- W3MoO8 [Cm], neutral O vacancy (site 4 of 8), 36-atom cell, from the pure elements: HSE06 (remark: doubtful: it includes the strain energy of another functional's geometry) formation energy 4.9 eV
- Cu$_{2}$Cd$_{3}$HgGa$_{2}$Se$_{8}$ [C2, No. 5]: r²SCAN average distance from Hg to its 4 nearest neighbors 2.669 angstrom, average distance from Cd to its 4 nearest neighbors 2.646 angstrom
- V$_{2}$O$_{3}$ (vanadium sesquioxide) [C2/m, No. 12]: PBEsol density of electronic states g(E) within roughly 0.4 eV on either side of the Fermi level 0.606 states/eV per atom
- Ir$_{2}$Si [Pnma, No. 62], $\mathrm{Pt_{Ir}}$ center (site 1 of 2), substitution level 1/16: r²SCAN density of electronic states g(E) within roughly 0.4 eV on either side of the Fermi level 0.467 states/eV per atom
- V$_{3}$Cu$_{2}$ [I4/mmm, No. 139]: HSE06 density of electronic states g(E) within roughly 0.2 eV on either side of the Fermi level 0.510 states/eV per atom
- Sc$_{2}$ZrGa$_{9}$ [P4/mmm, No. 123], neutral $\mathrm{O_{i}}$ center, 24-atom supercell, referenced to the pure elements: HSE06 (remark: doubtful: it includes the strain energy of another functional's geometry) formation energy -1.6 eV
- Ti$_{6}$W$_{3}$Co$_{2}$Ni [Cmmm, No. 65]: r²SCAN (remark: doubtful: the cells may be in different spin or electronic states, so their differences needn't come from the stated change) ρ 9.676 g/cm^3
- β-MoB [Cmcm], (100) surface, 6.3 Å film: AM05 density of electronic states g(E) within roughly 0.2 eV on either side of the Fermi level 0.669 states/eV per atom
- NbWV$_{2}$O$_{8}$ [Cm, No. 8], $\mathrm{Cl_{O}}$ center (site 4 of 8), substitution level 1/24: r²SCAN lattice constant a 12.52 angstrom, b 3.911 angstrom, unit-cell parameter c 6.660 angstrom, avg. dopant–NN distance (4 neighbors) 2.463 angstrom, volume change per atom 2.738 %
- TiNiZnIn [F$\bar{4}$3m, No. 216], neutral $\mathrm{V_{Zn}}$ center, 32-atom supercell, referenced to the pure elements: SevenNet-0 (machine-learned potential) formation energy -0.3 eV
- Pt$_{6}$Ni$_{5}$P [Immm, No. 71], (001) surface, film thickness 17.2 Å: PBEsol surface energy 2.3 J m⁻²
- Ba$_{2}$SnBi$_{2}$ [Cmc2$_{1}$, No. 36]: HSE06 formation energy from the elements -0.8 eV per atom
- ZrTi3CrC5 [R3m], neutral C vacancy (site 5 of 5), 40-atom cell: r²SCAN mean radial shift ⟨Δr⟩ of the defect's first neighbours (negative if inward) 0.103 angstrom, maximum host-atom displacement 0.112 angstrom
- Cs3CdCl5 [I4/mcm], neutral Cs vacancy (10-fold site), 36-atom cell: HLE16 calculated widest gap in the density of states around E$_{F}$ 5.258 eV, calculated gap between the highest occupied and lowest unoccupied levels 0.000 eV
- Mg2RuIn [P63/mmc], Sn substituting for In, 1 in 8: r²SCAN lattice constant a 4.609 angstrom, unit-cell parameter c 8.397 angstrom, avg. dopant–NN distance (3 neighbors) 2.615 angstrom, volume change per atom 0.056 %
- Zr2GaN [R3m]: HSE06 calculated VBM–CBM gap 0.0 eV